DFT results

[HSE] AgInSnTe4 [I-4], Nb substituting for Sn, 1 in 5: calculated widest gap in the density of states around EF = 1.027 eV, calculated energy gap between occupied and unoccupied states = 1.027 eV, total magnetic moment per cell = 1 Bohr magnetons, highest spin moment of any atom = 0.793 Bohr magnetons